First-principles data

Y₈As₄PSe₃ in No. 166, V(Y) (q = 0) (next to 3 As, 1 P and 2 Se), 32-site supercell, all Δμ = 0 relative to the elemental phases by SevenNet-0 (machine-learned potential) => E_f 3.1 eV
Zr2Ru12Si7 in P-6, neutral Ru vacancy (5-fold site), 42-atom cell, from the pure elements by PBEsol => E_f 1.8 eV
Ca₃Zn in No. 63, Znᵢ (q = 0), 24-atom simulation cell, Ca-rich chemical potentials by r2SCAN (remark: doubtful) => E_f 0.6 eV
ordered Sn₀.₁₂₅Ge₀.₁₂₅Si₀.₇₅ in No. 38, V(Ge) (q = 0), 64-site supercell, all Δμ = 0 relative to the elemental phases by LDA (remark: doubtful: it includes the strain energy of another functional's geometry) => E_f 3.5 eV
HfSiC2 in P3m1, neutral Hf vacancy (site 2 of 4), 48-atom cell, from the pure elements by PET-OMAD-S+D3(BJ) (machine-learned potential) => E_f 8.0 eV
perovskite KNiF₃, V(Ni) (q = 0), 40-site supercell, all Δμ = 0 relative to the elemental phases by r2SCAN (remark: doubtful: two programs disagree under PBEsol) => E_f 4.9 eV
TaSn₂SSe₅ in No. 8, V(Se) (q = 0) (site 3 of 5), 27-site supercell, all Δμ = 0 relative to the elemental phases by r2SCAN+rVV10 (remark: doubtful: it includes the strain energy of another functional's geometry) => E_f 1.6 eV
Ti₃TaAl₂N₂ in No. 156, Nᵢ (q = 0), 32-site supercell, all Δμ = 0 relative to the elemental phases by rSCAN (remark: doubtful: it includes the strain energy of another functional's geometry) => E_f -1.3 eV
Mg₆CdZnS₈ in No. 123, Cd(Mg) (q = 0) (site 1 of 3), 32-site supercell, all Δμ = 0 relative to the elemental phases by PBEsol => E_f 2.0 eV
WCo₄NiSi₉ in No. 160, V(Si) (q = 0) (site 2 of 9), 45-site supercell, all Δμ = 0 relative to the elemental phases by r2SCAN => E_f 2.5 eV
Ni₆In₂BiSb in No. 187, V(In) (q = 0), 30-site supercell, all Δμ = 0 relative to the elemental phases by LDA (remark: doubtful: it includes the strain energy of another functional's geometry) => E_f 3.2 eV
Sr₄SbP₂ in No. 122, Sb(P) (q = 0), 28-site supercell, all Δμ = 0 relative to the elemental phases by r2SCAN+D3(BJ)-ATM => E_f 0.0 eV
MgIrP in No. 157, V(P) (q = 0) (next to 6 Ir and 3 Mg), 27-site supercell, all Δμ = 0 relative to the elemental phases by PBEsol => E_f 0.2 eV
MgCu₆Al in No. 187, Mg(Cu) (q = 0) (site 2 of 2), 24-site supercell, all Δμ = 0 relative to the elemental phases by PBEsol => E_f 0.6 eV
Ge₁₁Si in No. 5, V(Ge) (q = 0) (site 4 of 6), 48-atom simulation cell, Si-rich chemical potentials by PBEsol (remark: doubtful) => E_f 2.1 eV
Rh₅Pt in No. 189, V(Pt) (q = 0), 36-atom simulation cell, Rh-rich chemical potentials by r2SCAN+rVV10 (remark: doubtful: it includes the strain energy of another functional's geometry) => E_f 2.1 eV
InGa₃Te₃S in No. 156, In(S) (q = 0), 32-site supercell, all Δμ = 0 relative to the elemental phases by r2SCAN (remark: doubtful: it includes the strain energy of another functional's geometry) => E_f 3.1 eV
In₇GaP₃As₅ in No. 1, Ga(As) (q = 0) (site 4 of 5), 32-site supercell, all Δμ = 0 relative to the elemental phases by SevenNet-0+D3(BJ) (machine-learned potential) => E_f 1.1 eV
CeO in Fm-3m, neutral H interstitial, 32-atom cell, Ce-rich by r2SCAN+D3(BJ)+SOC (remark: doubtful: it includes the strain energy of another functional's geometry) => E_f 0.4 eV
RuPt4Pd in P4/mmm, neutral Pt-on-Ru antisite, 54-atom cell, from the pure elements by PBEsol => E_f 0.1 eV
Ge2Si3C3 in Amm2, neutral Si vacancy (3-fold site), 32-atom cell, from the pure elements by LDA (remark: doubtful: it includes the strain energy of another functional's geometry) => E_f -0.4 eV
Ni₃Se₄O₁₀Cl₂ in No. 12, V(O) (q = 0) (site 1 of 3), 38-site supercell, all Δμ = 0 relative to the elemental phases by HSE06 (remark: not the ground state) => E_f 1.6 eV
Pt2CuAl3 in P-4m2, neutral Al vacancy (next to 4 Pt), 24-atom cell, from the pure elements by HSE06 (remark: doubtful: it includes the strain energy of another functional's geometry) => E_f 2.5 eV
InGa₇TeSe₇ in No. 156, V(Se) (q = 0) (site 6 of 7), 48-site supercell, all Δμ = 0 relative to the elemental phases by LDA (remark: doubtful: it includes the strain energy of another functional's geometry) => E_f 3.3 eV
Sc₃PtZn₃Si₂ in No. 157, V(Sc) (q = 0), 27-site supercell, all Δμ = 0 relative to the elemental phases by r2SCAN+SOC => E_f 3.8 eV
TaAu₅ in No. 123, V(Au) (q = 0) (site 3 of 3), 24-atom simulation cell, Au-rich chemical potentials by r2SCAN => E_f 1.7 eV
K₃BiO₄ in No. 2, V(O) (q = 0) (site 1 of 4), 32-site supercell, all Δμ = 0 relative to the elemental phases by LDA (remark: doubtful: it includes the strain energy of another functional's geometry) => E_f 1.6 eV
LaNiGeN in No. 129, V(La) (q = 0), 32-site supercell, all Δμ = 0 relative to the elemental phases by PBEsol => E_f 4.9 eV
Au4Zn3In in P4/mmm, neutral Zn-on-Au antisite, 32-atom cell, from the pure elements by HSE06 (remark: doubtful: it includes the strain energy of another functional's geometry) => E_f 0.6 eV
YTi₂Rh₂ in No. 139, V(Y) (q = 0), 25-site supercell, all Δμ = 0 relative to the elemental phases by r2SCAN => E_f 3.7 eV
SnGeSi₄N₈ in No. 82, Siᵢ (q = 0), 56-site supercell, all Δμ = 0 relative to the elemental phases by HSE06 (remark: doubtful: two programs disagree under PBEsol) => E_f 5.9 eV
LiAgAl₂S₄ in No. 82, Alᵢ (q = 0), 32-site supercell, all Δμ = 0 relative to the elemental phases by HSE06 (remark: doubtful: it includes the strain energy of another functional's geometry) => E_f 4.2 eV